Calculated properties

## ScNb₄Fe₅ (P4/mmm, tetragonal)
MACE-MPA-0 (machine-learned potential) results
bulk modulus K: 157 GPa

## neon (Ne) (Fm3̄m, cubic)
rVV10 results
bulk modulus K: 4 GPa
lab value: Ne (solid): bulk modulus 1.1 GPa (low-temperature solid)

## TlOBr (Pmmn, orthorhombic)
rev-vdW-DF2 results
bulk modulus K: 29 GPa

## Ni₂Pd₂Sn₃ (Amm2, orthorhombic), lattice fixed to that of Ni₂Cu₂Sn₃
PBEsol results
bulk modulus K: 151 GPa

## ordered W₀.₅Mo₀.₅O₃ (P4/mmm, tetragonal)
PET-OMAD-S (machine-learned potential) results
bulk modulus K: 226 GPa

## CaLaGaPb (Amm2, orthorhombic)
PET-OMat-S (machine-learned potential) results
bulk modulus K: 43 GPa

## Cu₇Cd (Fm3̄m, cubic)
GFN1-xTB (tight binding) results
bulk modulus K: 68 GPa

## wurtzite mercuric telluride (P6₃mc, hexagonal)
optB88-vdW results
bulk modulus K: 35 GPa
lab value: HgTe (F-43m): bulk modulus 45.5 GPa